{"formula": "monoclinic In2MnS2Se2", "sg": "Cm", "case": "substitutional Cu on the Mn site, 1 in 4", "xc": "DFT-PBEsol", "energy of substitution [eV]": 0.84}
{"formula": "tetragonal AgYLaMg", "sg": "P4mm", "case": "substitutional Pb on the Mg site, 1 in 8", "xc": "DFT-PBEsol", "energy of substitution [eV]": -1.17}
{"formula": "orthorhombic Bi4Zr3Hf", "sg": "Pmmn", "case": "substitutional Mg on the Bi site (site 1 of 3), 1 in 16", "xc": "r²SCAN+rVV10", "energy of substitution [eV]": 1.17}
{"formula": "rhombohedral In7As4Sb3", "sg": "R3", "case": "substitutional P on the As site (site 2 of 2), 1 in 8", "xc": "DFT (LDA)", "remark": "doubtful: it includes the strain energy of another functional's geometry", "energy of substitution [eV]": 0.03}
{"formula": "orthorhombic magnesium selenate (MgSeO4)", "sg": "Pnma", "case": "substitutional Ba on the Mg site, 1 in 8", "xc": "DFT-HSE06", "energy of substitution [eV]": 0.08}
{"formula": "tetragonal ScGe2TaO8", "sg": "I-4", "case": "substitutional Mo on the Ta site, 1 in 4", "xc": "DFT-r2SCAN", "energy of substitution [eV]": 4.42}
{"formula": "Ba2Pt5Au5", "sg": "Pmmm", "case": "Pd substituting for Au (6-fold site), 1 in 10", "xc": "DFT-r2SCAN", "energy of substitution [eV]": 0.15}
{"formula": "rhombohedral Zn7Nb6", "sg": "R-3m", "case": "substitutional In on the Zn site (6-fold site), 1 in 28", "xc": "PET-OMAD-S (machine-learned potential)", "energy of substitution [eV]": 0.42}
{"formula": "cubic silicon (Si)", "sg": "Ia-3", "case": "substitutional Be dopant, 1 in 64", "xc": "r²SCAN+rVV10", "energy of substitution [eV]": 1.36}
{"formula": "tetragonal InZnAu14", "sg": "P4/mmm", "case": "substitutional Pd on the Au site (site 2 of 5), 1 in 28", "xc": "DFT-r2SCAN", "energy of substitution [eV]": -0.32}
{"formula": "cubic InCuPdHf", "sg": "F-43m", "case": "substitutional Au on the Pd site, 1 in 8", "xc": "DFT-PBEsol", "energy of substitution [eV]": 0.53}
{"formula": "monoclinic Al3GaSb4", "sg": "Cc", "case": "substitutional Zn on the Al site (site 1 of 3), 1 in 12", "xc": "DFT (LDA)", "energy of substitution [eV]": 0.67}
{"formula": "6R-tantalum diselenide", "case": "substitutional S on the Se site (site 2 of 4), 1 in 16", "xc": "HSE06+D3(BJ)", "energy of substitution [eV]": -0.71}
{"formula": "hexagonal NbWS4", "sg": "P-6m2", "case": "substitutional Fe on the Nb site, 1 in 4", "xc": "r²SCAN+D3(BJ)", "energy of substitution [eV]": 2.22}
{"formula": "rhombohedral CuNiCo4", "sg": "R3", "case": "substitutional Rh on the Co site (next to 6 Co, 3 Cu and 3 Ni), 1 in 16", "xc": "DFT-HSE06", "remark": "doubtful: the cell isn't fully relaxed", "energy of substitution [eV]": -0.38}
{"formula": "cubic AuNi4S8", "sg": "F-43m", "case": "substitutional In on the Au site, 1 in 4", "xc": "r²SCAN+rVV10", "energy of substitution [eV]": -0.80}
{"formula": "hexagonal Pd4LaCaGe2", "sg": "P-6m2", "case": "substitutional Sn on the Ge site, 1 in 8", "xc": "MACE-MPA-0 (machine-learned potential)", "energy of substitution [eV]": -0.04}
{"formula": "tetragonal Ga3Co4Ge", "sg": "P4/mmm", "case": "substitutional Ir on the Co site (8-fold site), 1 in 16", "xc": "DFT-r2SCAN", "remark": "doubtful", "energy of substitution [eV]": -0.46}
{"formula": "cubic Pt5Pu", "sg": "F-43m", "case": "substitutional Pd on the Pt site (6-fold site), 1 in 20", "xc": "MACE-MPA-0 (machine-learned potential)", "remark": "not the ground state", "energy of substitution [eV]": 0.10}
{"formula": "tetragonal PbCs2GeBr6", "sg": "I4/mmm", "case": "substitutional Cl on the Br site, 1 in 18", "xc": "rev-vdW-DF2", "remark": "doubtful: it includes the strain energy of another functional's geometry", "energy of substitution [eV]": -0.21}
{"formula": "rhombohedral antimony tritelluride", "case": "substitutional Se on the Sb site, 1 in 14", "xc": "rVV10", "energy of substitution [eV]": 1.10}
{"formula": "ZrNbSe2Te2", "sg": "P2/m", "case": "Cl substituting for Te, 1 in 8", "xc": "r²SCAN+D3(BJ)+SOC", "remark": "doubtful: it includes the strain energy of another functional's geometry", "energy of substitution [eV]": -1.55}
{"formula": "cubic RhMnNb6", "sg": "Pm-3", "case": "substitutional Au on the Rh site, 1 in 4", "xc": "DFT-HSE06", "energy of substitution [eV]": 0.94}
{"formula": "cubic K2FrAs", "sg": "Fm-3m", "case": "substitutional Ba on the K site, 1 in 16", "xc": "DFT-HSE06", "remark": "doubtful: the k-mesh, or the interpolation on it, may be too coarse", "energy of substitution [eV]": -0.07}
{"formula": "Cu3Nb2O8", "sg": "P-1", "case": "Ti substituting for Nb, 1 in 4", "xc": "DFT-r2SCAN", "remark": "not the ground state", "energy of substitution [eV]": 0.54}
{"formula": "tetragonal Au4Ni3", "sg": "I4/mmm", "case": "substitutional Ga on the Au site (13-fold site), 1 in 20", "xc": "r²SCAN+rVV10", "remark": "doubtful: it includes the strain energy of another functional's geometry", "energy of substitution [eV]": -0.68}
{"formula": "MoW2O8", "sg": "Amm2", "case": "V substituting for W (7-fold site), 1 in 6", "xc": "PET-MAD-S 1.6 (machine-learned potential)", "energy of substitution [eV]": -0.53}
{"formula": "monoclinic InVO4", "sg": "C2/m", "case": "Ge substituting for O (site 4 of 5), 1 in 16", "xc": "DFT-r2SCAN", "energy of substitution [eV]": 4.40}
{"formula": "hexagonal Al3Ni2La", "sg": "P6/mmm", "case": "substitutional Y on the La site, 1 in 9", "xc": "r²SCAN+SOC", "energy of substitution [eV]": -0.33}
{"formula": "monoclinic Al2Ga6N5P3", "sg": "Pm", "case": "substitutional Ge on the P site (site 1 of 3), 1 in 6", "xc": "PET-OMat-S (machine-learned potential)", "energy of substitution [eV]": 1.59}
{"formula": "zircon lutetium orthovanadate", "case": "substitutional Fe on the vanadium site, 1 in 6", "xc": "DFT-HSE06", "remark": "doubtful: two programs disagree under PBEsol", "energy of substitution [eV]": 6.72}
{"formula": "orthorhombic Mo2S3Te", "sg": "Pmm2", "case": "substitutional Bi on the Mo site (site 4 of 4), 1 in 8", "xc": "optB88-vdW", "remark": "doubtful: it includes the strain energy of another functional's geometry", "energy of substitution [eV]": 4.92}